crystal  symmetry  case  functional  remark  result
indium zinc oxide (amorphous, 2 In per 1 Zn)  -  In atom (bonded to 5 O at 2.08 to 2.19 Å), pristine, quenched model 5  r²SCAN  such values missed their lab check, which had only other elements; a learned potential made the glass; the sign means little, as η is near 1  ¹¹⁵In nuclear quadrupole coupling constant (C_Q) -154 MHz; asymmetry parameter η of the electric field gradient tensor 0.92
Sc,W-codoped polar orthorhombic ZrO2 (Pca2₁) with 12.5% Sc and 6.25% W on the cation sites  -  stress-free, Zr26Sc4W2O64 SQS supercell, one configuration  r²SCAN  -  direction-averaged clamped-strain static permittivity 27.2; low-frequency dielectric constant along [100], the long axis, at constant strain 21.9; clamped static relative permittivity along b 29.9; static dielectric constant parallel to the polarization axis c at constant strain 29.9
the reaction NiCp(NO)* → Ni(Cp)* + NO* on Ni-terminated δ-Ni2Si(100) (axes b < a < c) precovered with 2.9 N(CH3)2 per nm²  -  1.05 nm² cell  rev-vdW-DF2  this method missed its lab check on clean surfaces' barriers; the barrier may be too high, as the path starts above the reactants' lowest state; the layer rearranges into a higher form than its reference, and a lower one may exist  transition-state energy relative to the gas-phase reactant -1.54 eV; transition-state energy relative to that on the clean surface, both referenced to the gas phase 0.79 eV
Hf-site co-substituted SrHfO3 perovskite (1 Mg + 1 W, 8-f.u. cell)  -  most stable configuration found, cell and ions fully relaxed, P-1 symmetry  r2SCAN+rVV10  not checked against measurements  average bond length at the Mg sites 2.078 angstrom; shortest bond distance involving magnesium 2.041 angstrom; ECoN(Mg) 5.8; max. Mg displacement from ideal site 0.00 angstrom; max. O displacement from ideal site 0.48 angstrom
Ga2O3 (amorphous)  -  O atom (neighbours Ga at 1.91 Å (which has 4 O), Ga at 1.93 Å (5 O), Ga at 2.24 Å (5 O), Ga at 2.27 Å (5 O); 1.55 Å from the defect) at an O vacancy (charge +2; the missing O was bonded to 3 Ga; nearest metals Ga at 1.7 Å, Ga at 2.0 Å, Ga at 2.8 Å, Ga at 3.3 Å and Ga at 3.3 Å), 1 eV broadening, energies calibrated against the measured ZnO peak  LAK with a full core hole on r2SCAN geometries  not checked against measurements; a learned potential made the glass; includes a lasting rearrangement of the glass  maximum cross-section σ_max of the 1st of 2 O K-edge absorption peaks 1.44 Mb; O K-edge XAS intensity at the top of peak 2 of 2 (as a cross section) 0.91 Mb
reaction RuCl2(CO)3(g) + 5/2 AlH(CH3)2(g) → RuAl(s) + 5/4 Al(CH3)2Cl(g) + 1/4 AlCl3(g) + 3 CO(g) + 5/2 CH4(g)  -  -  CCSD(T) with measured sublimation enthalpies and rev-vdW-DF2's formation energy of the solid  -  ΔH_298K for the reaction -5.19 eV
(101) surface of α-cristobalite SiO2 with 4.9 Q³ silanols/nm²  -  band of the antisymmetric N-C stretch of CH3 bonded to N (the higher in wavenumber of 2 such; one mode per cell) at the reacting site after the step O-H* + SiMe2(NMe2)2 → O-SiMe(NMe2)2* + CH4, cell covering 1.6 square nanometres  GGA-PBEsol  such values missed their lab check in r2SCAN+rVV10; the product may have lower forms  harmonic wavenumber 1211 cm^-1
Al7 B1 N8  #8  Pt_B defect, atomically ordered alloy  r2SCAN with HSE06 band edges  spin-orbit coupling matters here, and is left out; less sure for a partly filled d or f shell; a charge may not be stable; an unsure finite-size correction; the host's gap may be too narrow  (+2/+3) thermodynamic transition level above the valence band edge 0.04 eV; (+2/+3) thermodynamic transition level below the conduction band edge 5.04 eV